Simulation summary

Calculations on InBP2 (space group R3m) with r²SCAN yield a calculated minimum direct energy gap of 0.383 eV.
Calculations on a sheet of HgI2 with GGA-PBEsol (remark: without LO-TO splitting) yield a highest-frequency Γ mode without LO–TO splitting of 136 1/cm.
With GGA-PBEsol, we obtain for tetragonal ordered Si0.25Ge0.75 (space group P-4m2, no. 115) a crystallographic density Dx of 4.638 g/cm3, a mean nearest-neighbour distance of 2.418 Å, a lattice parameter a of 3.965 Å, a cell length c of 5.602 Å and a mean distance between the silicon site and the 4 closest atoms of 2.408 Å.
Calculations on m-hafnium oxide (-0.5% (010) biaxial strain) with GGA-PBEsol yield a longest O bond length in the first coordination shell of 2.219 Å and a lattice strain perpendicular to the (010) planes of 0.389 %.